{"formula": "Pb2Ge3C", "sg": "Cm", "case": "at 4 GPa", "xc": "r2SCAN meta-GGA", "lattice parameter a [Å]": 13.19, "b-axis lattice constant [Å]": 3.974, "lattice parameter c [Å]": 5.728, "density ρ [g/cm^3]": 7.862, "average distance from each atom to its closest neighbor [Å]": 2.233, "shortest Pb nearest-neighbour distance [Å]": 2.282}
{"formula": "Hf3Zr2MnGaSb2", "sg": "Amm2", "case": "spins ferromagnetic", "xc": "r2SCAN meta-GGA", "lattice parameter a [Å]": 3.936, "b-axis lattice constant [Å]": 13.17, "lattice parameter c [Å]": 7.414, "density ρ [g/cm^3]": 9.384, "average distance from each atom to its closest neighbor [Å]": 2.812}